According to r²SCAN+rVV10, C10H10Br4I2N2O2U (P-1, no. 2) has a principal component of the electric field gradient at the oxygen site of 0.177 ×10²¹ V/m², an EFG asymmetry parameter η at the O site of 0.57, a modulus of the oxygen nuclear quadrupole coupling e²Qq/h of 0.109 MHz, a max. NQR freq. (O) of 0.031 MHz, a principal component of the electric field gradient at the iodine site of 119 ×10²¹ V/m² and an EFG asymmetry parameter η at the I site of 0.20.
According to r2SCAN, C10H7BF2N2O2 (P-1, no. 2) has a r2SCAN gap without SOC of 2.52 eV.
According to r²SCAN+rVV10 shifted to the HSE06 gap, Rb3KU2Te6 (C2/m, no. 12) has a long-wavelength index of refraction of 2.35, a high-frequency dielectric constant ε_∞ of 5.52, a n at 589 nm of 2.63, a double refraction at long wavelengths of 0.231, a 589 nm birefringence of 0.398 and a photon energy hν at the 1 per micron onset of direct absorption of 2.04 eV.
At the r²SCAN+rVV10 level, Y4BiAs2Te (P2/m, no. 10) shows an imaginary dielectric function ε_2 (interband only) at 0.5 eV of 3.1, an imaginary dielectric function ε_2 (interband only) at 0.75 eV of 0.81, an imaginary dielectric function ε_2 (interband only) at 1 eV of 2.3, an imaginary dielectric function ε_2 (interband only) at 1.25 eV of 3.4, an imaginary dielectric function ε_2 (interband only) at 1.5 eV of 6.3 and an imaginary dielectric function ε_2 (interband only) at 2 eV of 7.9.
According to HSE06, Rb2SiO3 (P2_1/c, no. 14) has a calculated min. direct gap of 5.18 eV and a calculated band gap with SOC of 5.18 eV.
At the r²SCAN + spin-orbit coupling level, VNi14Ga (P4/mmm, no. 123) shows an orbital magnetic moment of vanadium with spins along c of -0.014 Bohr magnetons and a m_L(V) with spins along the a direction of -0.007 Bohr magnetons.
At the r2SCAN level, ScCuAu4Zn2 (R-3m, no. 166) shows a n(Sc 3d) per atom summed over filled states of 2.1, a Sc 3d-band center vs. E_F (occupied states) of -2.84 eV, a n(Cu 3d) per atom summed over filled states of 9.8, a Cu 3d-band center vs. E_F (occupied states) of -2.64 eV, a n(Au 5d) per atom summed over filled states of 9.7 and an Au 5d-band center vs. E_F (occupied states) of -5.08 eV.
At the r2SCAN level, Sc3CuGa5 (P-62m, no. 189) shows an imaginary dielectric function ε_2 (interband only) at 0.5 eV of 41, an imaginary dielectric function ε_2 (interband only) at 0.75 eV of 34, an imaginary dielectric function ε_2 (interband only) at 1 eV of 26, an imaginary dielectric function ε_2 (interband only) at 1.25 eV of 27, an imaginary dielectric function ε_2 (interband only) at 1.5 eV of 28 and an imaginary dielectric function ε_2 (interband only) at 2 eV of 23.
At the r²SCAN+rVV10 level, K2BaCdBiSb (Pmc2_1, no. 26) shows a density of states effective mass for electrons of 0.083 mₑ, a CB effective density of states at 300 K of 6e+17 cm^-3, a ΔE to next CB of 0.92 eV, a hole effective mass m_p* of 0.68 mₑ, a m*_DOS,h of 1.7 mₑ and a 300 K effective density of valence-band states N_V of 5.3e+19 cm^-3.
At the r2SCAN level, Ca3Pt7Ga2 (R-3m, no. 166) shows a modulus of elasticity in shear of 62.0 GPa, a Young's modulus of 162 GPa, a Poisson coefficient of 0.31, a volumetric mass density of 12.3 g/cm^3, a K of 143 GPa and a universal anisotropy index (5G_V/G_R + K_V/K_R − 6) of 0.38.
At the r2SCAN level, CuGeAs2 (I-42d, no. 122) (remark: metallic, and in good metals electrons carry most of the heat) shows a ratio of bulk modulus to shear modulus of 3.86, a longitudinal sound velocity of 4.28 km s⁻¹, a transverse acoustic velocity of 1.88 km s⁻¹, an average speed of sound of 2.12 km s⁻¹, a Debye temperature of 228 K and a minimum lattice contribution to the thermal conductivity of 0.58 W/(m K).
At the r2SCAN level, MnCo2Ga4 (P4/mmm, no. 123) (remark: metallic, and in good metals electrons carry most of the heat) shows a ratio of bulk modulus to shear modulus of 1.65, a longitudinal sound velocity of 5.04 km s⁻¹, a transverse acoustic velocity of 2.92 km s⁻¹, an average speed of sound of 3.24 km s⁻¹, a Debye temperature of 403 K and a minimum lattice contribution to the thermal conductivity of 1.1 W/(m K).
At the r2SCAN level, Y2RuGa (P4/mmm, no. 123) shows a real part ε_1 of the complex permittivity for 633 nm light of -0.44 and an Im(ε) at 633 nm of 19.
According to r2SCAN, Mo2GeB (P6_3/mmc, no. 194) (remark: metallic, and in good metals electrons carry most of the heat) has an electronic part of the thermal conductivity at 300 K derived from the electrical resistivity via the W–F law of 24 W/(m K), a ratio of bulk modulus to shear modulus of 2.07, a longitudinal sound velocity of 6.58 km s⁻¹, a transverse acoustic velocity of 3.56 km s⁻¹, an average speed of sound of 3.98 km s⁻¹, a Debye temperature of 497 K and a minimum lattice contribution to the thermal conductivity of 1.3 W/(m K).
According to r²SCAN+rVV10, Hg(SeH)Br (Cm, no. 8) has a n(Br 4p) per atom summed over filled states of 5.5 and an occupied Br 4p band center relative to the valence band maximum of -1.73 eV.
At the r²SCAN+rVV10 level, C5H9Cl2N3 (P2_1/c, no. 14) shows a shortest H–N bond length of 1.02 angstrom, a shortest C–H bond length of 1.08 angstrom, a shortest C–N bond length of 1.35 angstrom and a shortest H–Cl bond length of 1.99 angstrom.